LDA run on Mn2CuGa (P4/mmm) finished: V/N = 11.7 Å³ per atom
PBEsol run on In5N2Sb3 (Imm2), under uniaxial strain of +0.8% in the [010] direction finished: V/N = 23.1 Å³ per atom
PBEsol run on CaIrGaSn (Cmc21), pressure: 1.5 GPa finished: V/N = 19.8 Å³ per atom
HSE06 run on CaO2 (I4/mmm), at 8 GPa finished: V/N = 11.2 Å³ per atom
optPBE-vdW run on ordered CuTe0.5S0.5 (Cmc21) finished: V/N = 21.6 Å³ per atom
PET-OMAD-S (machine-learned potential) run on Li2Al2SeS3 (Fmm2), 67% unlike-species pairs, P1 ordering finished: V/N = 20.1 Å³ per atom
HSE12s run on MgMnRu2 (R-3m) (remark: doubtful) finished: V/N = 15.4 Å³ per atom
r2SCAN run on WNi4Al3 (I4/mmm) finished: V/N = 12.3 Å³ per atom